First-principles data

Compound & System & Method & Remark & Result \\
\hline
ZrO2(-111) (monoclinic, hydroxylated, bridging OH at 4.5 nm⁻²) & surface Zr atom (bonded to 6 O, and to N of the adsorbate; 1.5 Å below the adsorbate-free surface's top heavy atom; one of 2 alike) beside the adsorbed product of the step O-H* + Ti(NMe2)4 → O-Ti(NMe2)3* + HNMe2, coverage 0.75 × 10¹⁴ cm⁻² & r²SCAN ΔSCF on r²SCAN+rVV10 geometries & its lab check passed, but had no case like this; the product may have lower forms; less sure for a transition metal in a compound & Zr 3d5/2 core-level shift with respect to the substrate line -0.11 eV; initial-state Zr 3d5/2 chemical shift referenced to the substrate signal -0.10 eV; relaxation contribution to the Zr 3d5/2 chemical shift with respect to the substrate peak -0.01 eV \\
SiO2(101) (α-cristobalite, OSiMe3: 2.4 nm⁻², OH: 2.4 nm⁻²) & Zr atom (in a molecule with no bond to the surface; bonded to 4 N) of intact adsorbed Zr(NMe2)4, coverage 0.61 × 10¹⁴ cm⁻² & r²SCAN ΔSCF on r²SCAN+rVV10 geometries & not checked against measurements; one of several forms of this termination; less sure for a transition metal in a compound & ΔEB(Zr 3d5/2) vs. Zr bonded to 4 N in the free Zr(NMe2)4 molecule -0.64 eV; initial-state part of the Zr 3d5/2 shift (relative to Zr bonded to 4 N in gaseous Zr(NMe2)4) -0.02 eV; final-state (screening) part of the Zr 3d5/2 shift (relative to Zr bonded to 4 N in gaseous Zr(NMe2)4) -0.62 eV \\